Calculated properties

With DFT (PBEsol), we obtain for calcium nitride (No. 194) an elastic constant C33 of 105.9 GPa, an elastic constant C44 of 41.30 GPa, a Poisson's ratio (Hill average) of 0.310, a longitudinal speed of sound in a polycrystal of 6.560 km/s, a transverse speed of sound in a polycrystal of 3.443 km/s and an elastic Debye temperature of 432.2 K.
With DFT (PBEsol), we obtain for CoNi2In3 (P-3m1) a lowest optical phonon at the zone centre (negative if imaginary) of 89.70 cm⁻¹.